BaPdAgSnGe (Imm2)
functional: PET-OMAD-S (machine-learned potential)
volume: 23.2 Å3/atom